Calculated properties

a-InGaZnO4 at a low density of 5.53 g/cm³, O atom (bonded to 2 In and 1 Zn; 3.05 Å from the defect) at an O vacancy holding two H (charge +2; as one H on metal and a hydroxyl; the missing O was bonded to 3 In and 1 Ga; nearest metals Ga at 1.9 Å, In at 2.3 Å, In at 2.4 Å, In at 2.6 Å and In at 3.5 Å) | DFT (r2SCAN) (remark: such values missed their lab check; a learned potential made the glass; includes a lasting rearrangement of the glass) | quadrupole coupling C_Q of ¹⁷O: 3.79 MHz | field-gradient asymmetry η: 0.38